Computed values

Within r²SCAN, La2AuAg3 in Pmm2 (remark: without LO-TO splitting) is found to have an ω_max(Γ) of 159 cm⁻¹.
Within LDA, PbGe3 in R3m (remark: without LO-TO splitting) is found to have an ω_max(Γ) of 263 cm⁻¹.
Within PBEsol, ordered SnSe0.5S1.5 in R-3m (under biaxial strain of -1.2% in the (0001) plane) (remark: without LO-TO splitting) is found to have an ω_max(Γ) of 309 cm⁻¹.
CdSc2ZrO in P4/mmm was studied in MACE-MPA-0 (machine-learned potential) (remark: without LO-TO splitting), where its ω_max(Γ) equals 395 cm⁻¹.
Within PET-OMat-S (machine-learned potential), La2CuBiS5 in Ima2 (remark: without LO-TO splitting) is found to have an ω_max(Γ) of 347 cm⁻¹.
BaCdCu2P2 in P-3m1 (on the lattice of BaMgCu2P2) was studied in PET-OMat-S (machine-learned potential) (remark: without LO-TO splitting), where its ω_max(Γ) equals 241 cm⁻¹.
ordered Mg0.25Cd0.5Hg0.25Te in P-42m (at 1 gigapascals) was studied in PBEsol (remark: without LO-TO splitting), where its ω_max(Γ) equals 256 cm⁻¹.
Within LDA, ditantalum silicide in P-3m1 (remark: without LO-TO splitting) is found to have an ω_max(Γ) of 428 cm⁻¹.
Within SevenNet-0 (machine-learned potential), YScB4 in Immm (remark: without LO-TO splitting) is found to have an ω_max(Γ) of 684 cm⁻¹.
W2MoGeC4 in P3m1 (+1% biaxial strain in the (11-20) plane, other dimensions held) was studied in r²SCAN (remark: without LO-TO splitting), where its ω_max(Γ) equals 701 cm⁻¹.
CdZrN2 in R-3m was studied in MACE-MPA-0 (machine-learned potential) (remark: without LO-TO splitting), where its ω_max(Γ) equals 563 cm⁻¹.
Y2O2Se in P-3m1 (-3% uniaxial strain along [11-20]) was studied in PBEsol (remark: without LO-TO splitting), where its ω_max(Γ) equals 456 cm⁻¹.